Simulation summary

When orthorhombic NbMoSe4 [Pmma] is calculated with rev-vdW-DF2, the near-Fermi-level density of states (DOS, window half-width ≈ 0.4 eV) is 0.582 states/eV per atom.
We ran r2SCAN on the neutral platinum vacancy in trigonal PtRu2Sc3 [P-3m1] (36-atom supercell) and found that its near-Fermi-level density of states (DOS, window half-width ≈ 0.4 eV) is 0.476 states/eV per atom.
We ran optB88-vdW on the neutral antimony vacancy (4-fold site) in tetragonal SnIr4Sr2Sb3 [P-4m2] (30-atom supercell) and found that its near-Fermi-level density of states (DOS, window half-width ≈ 0.4 eV) is 0.633 states/eV per atom.
We ran MS-B86bl on trigonal Sn4Nb2S6Se5Cl [P3m1] (long dopant–dopant distance) (remark: doubtful: the average over energy may be far from the value at the Fermi level itself, and can even change the other way) and found that its near-Fermi-level density of states (DOS, window half-width ≈ 0.4 eV) is 0.159 states/eV per atom.
We ran r2SCAN on tungsten on the copper site in infinite-layer CuSrO2 [P4/mmm] (sublattice concentration 1/8) and found that its near-Fermi-level density of states (DOS, window half-width ≈ 0.4 eV) is 0.176 states/eV per atom.
When triclinic V2CrS4 [P-1] is calculated with r2SCAN (remark: doubtful), the near-Fermi-level density of states (DOS, window half-width ≈ 0.4 eV) is 0.283 states/eV per atom and the largest on-site spin moment is 2.756 μ_B.
We ran r2SCAN on the neutral silver vacancy in monoclinic Cu9Ag2Ca [C2/m] (36-atom supercell) and found that its near-Fermi-level density of states (DOS, window half-width ≈ 0.4 eV) is 0.320 states/eV per atom.
When indium on the antimony site in hexagonal CuSc4C2Sb [P-6m2] (sublattice concentration 1/4) is calculated with r2SCAN+SOC, the near-Fermi-level density of states (DOS, window half-width ≈ 0.4 eV) is 0.463 states/eV per atom.